First-principles data

m-HfO2, magnesium-lithium pair (Mg_{Hf}–Li_{i}), charge 0, spin 1/2, about C1 symmetry, nucleus: O with 1 Li at 2.18 Å, 2 Hf at 2.18 to 2.25 Å and 1 Mg at 2.26 Å, with the most spin; HSE06 (remark: this charge is never the stable one); net p spin on the atom (in its PAW sphere) 0.660 electrons
LaAlO3 (amorphous), reaction Al-O + H2S → Al-SH + H-O of one molecule with one Al-O bond, at one 1.73 Å bond picked for a low transition state, with the attacked Al bonded to 4 O, and the leaving O to 2 Al and 1 La at angles of 114° and 138° to the bond; r²SCAN+rVV10 (remark: barely checked against measurements; a learned potential made the glass; other bonds change too; probably about 0.2 eV too low, to judge by coupled cluster on molecules; the search is unsure in glasses with a metal; the attacked bond doesn't fully break; includes a lasting rearrangement of the glass); transition-state energy (relative to the free gas and the empty glass) 1.06 eV
baddeleyite (ZrO2), magnesium-vacancy pair (Mg_{Zr}–V_{O}), charge +1, spin 1/2, on the O site with 3 Zr at a mean 2.09 Å, about C1 symmetry, nucleus: Zr with 7 O at 2.09 to 2.34 Å, 3.9 Å from the atom with the most spin; DD-PBE0 on HSE06 geometries (remark: this charge is never the stable one); net spin on the atom (in its Voronoi cell) -0.002 electrons
amorphous SiO2 bearing 4.1 fluorine atoms per square nanometer, Cl atom (bonded to Zr; one of 4 alike) of intact adsorbed ZrCl4, coverage 0.69 per nm²; HSE06 ΔSCF on r²SCAN+rVV10 geometries (remark: its lab check passed, but had no case like this; one small patch, and a learned potential made the glass; the surface is metastable, as it has a lower form); core-level Cl 2p3/2 binding energy (from the vacuum level of the adsorbate-free surface, calibrated to one measured line) 205.24 eV
hydroxylated (0001) surface of α-Al2O3 with a bridging OH density of 15.3 nm⁻², O atom (in C4H10AlO2; bonded to C and Al; one of 2 alike) of the adsorbed product of the step O-AlMe(OiPr)* + H2O2 → O-Al(OMe)(OiPr)* + H2O (earlier: AlMe2(OiPr) monomer binds at O-H and loses Me as CH4), coverage 0.73 per nm²; r²SCAN+rVV10 (remark: the product may have lower forms); bond length O-C 1.39 Å; bond length O-Al 1.72 Å; height above the adsorbate-free surface's top heavy atom 2.6 Å
a Ga vacancy near the interface of HfO2 on GaAs(110), 1.1 Å into the GaAs from interface 2, the lower (110) face of GaAs against HfO2, at a site bonded to 3 As + 1 O, Fermi level at the VBM of GaAs, against α-Ga; r2SCAN (remark: one site in one model; includes a wider rearrangement of the stack; not converged with the cell's size; not checked against measurements); formation energy (charge -2) 3.56 eV; formation energy (charge -3) 3.71 eV
second intermediate in the aqueous cleavage of the Si-H bond of Si(OSiH3)(SiH3)2-H (a cluster model of silicon's native oxide) by HF with H3O⁺, 3 further explicit waters, etchant at 1 mol/L, its parts already together, associative path; at this point: adduct; B3LYP-D4/C-PCM; Si-H distance (bond to the leaving group) 1.479 Å; Si-F distance (new bond) 2.012 Å; angle between the new bond and the bond to the leaving group 85 degrees
In0.5Ga0.5As(110) (clean surface), surface As atom (bonded to 2 Ga and In, and to Mo of the adsorbate; 0.4 Å below the adsorbate-free surface's top heavy atom) beside intact adsorbed MoO2Cl2, coverage 0.69 per nm²; HSE06 ΔSCF on r²SCAN+rVV10 geometries (remark: its lab check passed, but had no case like this; the alloy is an ordered stand-in; its calibration, in a metal, may not carry over); core-level As 3d5/2 binding energy (from the vacuum level of the adsorbate-free surface, calibrated to one measured line) 46.00 eV